First-principles data

Ga6PAs5 [C222] | DFT (PBEsol) | hole effective mass mh* harmonically averaged over directions 0.094 mₑ | Voigt–Reuss–Hill shear modulus 44.75 GPa | Young's modulus (Voigt–Reuss–Hill average) 111.1 GPa | Voigt-Reuss-Hill Poisson ratio ν_VRH 0.242 | empirically estimated Vickers hardness 6.757 GPa